{"compound": "HI adsorbed on the α-cristobalite SiO2 (101) surface (4.9 single silanols nm⁻²)", "system": "molecular adsorption, coverage 0.61 nm⁻²", "method": "ωB97M-V//r²SCAN+rVV10", "remark": "the same calculation in r2SCAN+rVV10 missed its lab check", "electronic adsorption energy ΔE_ads, exothermic negative [eV]": -0.28}
{"compound": "the aqueous cleavage of the Si-Ge bond of Si(OSiH3)(GeH3)2-GeH3 (a cluster model of SiGe under its native oxide) by water", "system": "3 further explicit waters, in pure water, an alternative to the lowest path found, associative path", "method": "ωB97M-V/C-PCM//B3LYP-D4", "remark": "this method missed its lab check; ωB97M-V's barriers for Ge and SiGe are far above those from measured etch rates", "ΔG‡ at 25 °C (maximum rise in G from the reactants or any prior minimum) [kJ/mol]": 106.7}